amorphous InGaZnO4 generated with a cooling rate of 3 K/ps, Ga atom (bonded to 4 O; 3.22 Å from the defect) at an O vacancy (charge 0; the missing O was bonded to 2 Ga and 1 Zn; nearest metals Zn at 1.4 Å, Ga at 1.6 Å, Ga at 2.6 Å, Ga at 3.2 Å and Zn at 3.5 Å)
functional: r2SCAN
remark: such values missed their lab check; a learned potential made the glass; the sign means little, as η is near 1
⁷¹Ga NMR quadrupolar coupling parameter C_Q: 13.3 MHz
electric-field-gradient (EFG) asymmetry η: 0.93